- NiAl [Pm-3m], unsupported 0.61-nm-thick nanosheet with (110) faces, made, slab of 3 atomic layers, ordered N adlayer (8.6 atoms/nm²) on the top surface, 300 K, transport along [001]: PBEsol on rescaled r2SCAN geometries (remark: not checked against measurements) conductance per unit width in the ballistic limit 5.42 G₀/nm, Sharvin conductance per unit area 0.692 ×10¹⁵ S/m², area-normalized ballistic conductance relative to bulk 0.695, CRTA conductivity divided by the bulk value at identical τ 0.379, fraction of the adsorbate-free film's ballistic conductance along the same lattice direction 0.576
- TaN [P-6m2], unsupported 0.72-nm-thick nanosheet with (0001) faces, made, conduction along [1-100] at 300 K, 5 layers of atoms, each face ending in tantalum: PBEsol on rescaled r2SCAN geometries (remark: not checked against measurements; functionals differ widely on its moments) conductance per unit width in the ballistic limit 8.18 G₀/nm, Sharvin conductance per unit area 0.883 ×10¹⁵ S/m², area-normalized ballistic conductance relative to bulk 19.0, CRTA conductivity divided by the bulk value at identical τ 18.0